Computed values

Task: estimate the HSE result for Nd2Ti3O9 in Cm (remark: 4f levels left out).
Answer: theoretical band gap 3.86 eV